First-principles data

epsilon-Cu$_3$Sn (Pmmn) / r2SCAN / high-energy cut-off of the phonon spectrum: 28 meV